Formula	Space group	Functional	Density of states within about 0.4 eV of the Fermi level [states/eV per atom]
Al2SbAs	P-6m2	sX-LDA	0.300
Co4Hf8Sb3Sn	Cm	PBEsol	0.728